{"compound": "Zr2CoIrAs2", "space_group": "Pm", "method": "r2SCAN", "DOS effective mass md* of the conduction band [m_e]": 2.6, "CB effective density of states at 300 K [cm^-3]": 1e+20, "energy separation between the two lowest conduction bands [eV]": 0.23, "hole effective mass mp* [m_e]": 0.95, "mh* (DOS) [m_e]": 1.5, "effective density of states in the valence band at 300 K [cm^-3]": 4.8e+19}
{"compound": "C₈H₁₂Cl₆N₆O₂Sn", "space_group": "P1̄, No. 2", "method": "r²SCAN+rVV10", "E(VB) − E(VB−1) [eV]": 0.10}
{"compound": "AgCu₂TiS₄", "space_group": "I4̄2m, No. 121", "method": "r2SCAN", "number of electrons in occupied 3p states per S atom": 4.8, "band center ε_3p − EF of occupied S states [eV]": -3.23}
{"compound": "Sr₃MgRu₂O₉", "space_group": "P2₁/c, No. 14", "method": "r²SCAN shifted to the HSE06 gap", "calculated absorption threshold measured from the band-gap energy [eV]": 0.13, "direct-transition absorption onset at α = 10 × 10⁴ cm⁻¹ [eV]": 2.97, "α_direct at λ = 589 nm [per μm]": 0.00, "photovoltaic efficiency limit of a 0.5 μm film from direct optical transitions [%]": 8.6}